Calculated properties

Formula & Case & Theory & Remark & Result \\
\hline
gas-phase N$_2$H$_4$ activation by NiCl$_2$ through oxidative addition to yield Ni(NH$_2$)$_2$Cl$_2$ & - & r²SCAN-D4//ωB97X-D3(BJ) & the same calculation in ωB97M-V missed its lab check on activation energies; spin-contaminated & enthalpy of the transition state at 298 K relative to the separated reactants for step 2 of 2 on the triplet pathway 39.8 kJ mol⁻¹ \\
gas-phase formation of Mo(CH$_3$)Br$_3$ and Al(CH$_3$)$_2$Br from MoBr$_4$ and Al(CH$_3$)$_3$ via ligand exchange & - & ωB97M-V//ωB97X-D3(BJ) (ωB97X-V for some structures) & not checked against measurements; one step's saddle wasn't found in DFT & enthalpy of the transition state at 298 K relative to the separated reactants for step 2 of 2 on the triplet pathway -75.5 kJ mol⁻¹ \\
ligand exchange Co(acac)2 + SiCl$_4$ → Co(acac)Cl + SiCl$_3$OC(CH$_3$)(CHC(CH$_3$)(O)) in the gas phase & acac: acetylacetonate & PBE0-D3(BJ)//ωB97X-D3(BJ) & not checked against measurements & enthalpy of TS 1 of 2 at 298 K relative to the separated reactants, quartet surface 31.8 kJ mol⁻¹ \\
gas-phase formation of MoO$_2$ClI and TiCl$_3$I from MoO$_2$I$_2$ and TiCl$_4$ via ligand exchange & - & ωB97M-V//ωB97X-D3(BJ) & not checked against measurements & TS enthalpy at 298 K relative to separated reactants (singlet pathway, step 2 of 2) 31.5 kJ mol⁻¹ \\
the gas-phase silylation Ni(Me-amd)2 + Si2H6 → Ni(Me-amd)(SiH3) + SiH3N(C(CH3)(NCH3))(CH3) & Me-amd: N,N'-dimethylacetamidinate & PBE0-D3(BJ)//ωB97X-D3(BJ) & not checked against measurements; spin-contaminated; a far lower saddle may exist & TS enthalpy at 298 K relative to separated reactants (singlet pathway, step 1 of 2) 52.4 kJ mol⁻¹ \\
gas-phase ligand exchange Sc(Me-amd)Cp2 + SiH2Cl2 → ScCp2Cl + SiH2ClN(C(CH3)(NCH3))(CH3) & Me-amd: N,N'-dimethylacetamidinate & PW6B95-D3(BJ)//ωB97X-D3(BJ) & not checked against measurements & TS enthalpy at 298 K relative to separated reactants (singlet pathway, step 2 of 2) 2.6 kJ mol⁻¹ \\
gas-phase reaction Mo(N(CH3)2)4 + Si(NH2)4 → Mo(N(CH3)2)3(NH2) + Si(NH2)3(N(CH3)2) & second reactant: a molecular model of an amino group; surface modeled: silicon nitride & r²SCAN-D4//ωB97X-D3(BJ) & not checked against measurements; DFT didn't confirm the whole path & TS enthalpy at 298 K relative to separated reactants (singlet pathway, step 1 of 2) 31.0 kJ mol⁻¹ \\
gas-phase oxidative addition Ru(acac)2(CO) + N2H4 → Ru(acac)2(NH2)2(CO) & acac: acetylacetonate & ωB97M-V//ωB97X-D3(BJ) & this method missed its lab check on activation energies; spin-contaminated & TS enthalpy at 298 K relative to separated reactants (singlet pathway, step 2 of 2) 121.1 kJ mol⁻¹ \\
RhCl3 + SiH3N(CH3)2 → Rh(N(CH3)2)Cl2 + SiH3Cl (ligand exchange, gas phase) & - & r²SCAN-D4//ωB97X-D3(BJ) & not checked against measurements; the saddle lies below the separated products; a ground state's spin is unsure; part of the path wasn't followed, so the barrier may be higher & enthalpy of activation at 298 K measured from the separated reactants along the singlet path -119.8 kJ mol⁻¹ \\
gas-phase HBr activation by W(CO)$_5$ through oxidative addition to yield WHBr(CO)$_5$ & - & ωB97M-V//ωB97X-D3(BJ) & this method missed its lab check on activation energies; part of the path wasn't followed, so the barrier may be higher & TS enthalpy at 298 K relative to separated reactants (singlet pathway, step 2 of 2) -58.0 kJ mol⁻¹ \\
IrCl3 + SiH2Cl2 → IrHCl2 + SiHCl3 (gas-phase ligand exchange) & - & PBE0-D3(BJ)//ωB97X-D3(BJ) & not checked against measurements; strong spin-orbit coupling is left out & enthalpy of the transition state at 298 K relative to the separated reactants for step 2 of 2 on the triplet pathway -85.9 kJ mol⁻¹ \\
gas-phase addition reaction between MoO$_2$(acac)2 and NH$_3$ that gives Mo(NH$_2$O)(acac)2(OH) & acac: acetylacetonate & PW6B95-D3(BJ)//ωB97X-D3(BJ) & not checked against measurements; DFT didn't confirm the whole path; part of the path wasn't followed, so the barrier may be higher & TS enthalpy at 298 K relative to separated reactants (singlet pathway, step 1 of 2) 237.4 kJ mol⁻¹ \\
the gas-phase ligand exchange Rh(EtCp)(CO)2 + AlCl3 → RhCl(CO)2 + Al(EtCp)Cl2 & - & ωB97M-V//ωB97X-D3(BJ) & not checked against measurements & TS enthalpy at 298 K relative to separated reactants (singlet pathway, step 2 of 2) -0.5 kJ mol⁻¹ \\
gas-phase ligand exchange Ir(Me-amd)(CO)2 + AlH3 → IrH(CO)2 + AlH2(Me-amd) & Me-amd: N,N'-dimethylacetamidinate & ωB97M-V//ωB97X-D3(BJ) & not checked against measurements; one step's saddle wasn't found in DFT; part of the path wasn't followed, so the barrier may be higher & TS enthalpy at 298 K relative to separated reactants (singlet pathway, step 1 of 2) -107.0 kJ mol⁻¹ \\
gas-phase proton-transfer reaction Ta(CH$_3$)$_3$Cl$_2$ + N$_2$H$_4$ → Ta(NH$_2$NH)(CH$_3$)$_3$Cl + HCl & - & PW6B95-D3(BJ)//ωB97X-D3(BJ) & the same calculation in ωB97M-V missed its lab check on activation energies; one step's saddle wasn't found in DFT & TS enthalpy at 298 K relative to separated reactants (singlet pathway, step 2 of 2) -2.0 kJ mol⁻¹ \\
gas-phase reaction CoCp(CO)2 + SiF(OSiH3)3 → CoF(CO)2 + Si(OSiH3)3(cyclo[CHCHCHCHCH]) & second reactant: a molecular model of a fluoride; surface modeled: silica & PW6B95-D3(BJ)//ωB97X-D3(BJ) & not checked against measurements; another of the model's groups binds in the highest saddle, which may lie too low & TS enthalpy at 298 K relative to separated reactants (singlet pathway, step 1 of 2) 194.2 kJ mol⁻¹ \\